Calculated properties

We ran QSGW with the vertex on monoclinic NaSb (space group P2₁/c, No. 14) (geometry from r2SCAN plus rVV10 nonlocal correlation) and found that its calculated least direct gap is 1.30 eV. As measured, it has a band gap of 0.82 eV.
We ran PBE0 on cubic Cr₂₃C₆ (space group Fm-3m, No. 225) and found that its calculated least direct gap is 0.56 eV.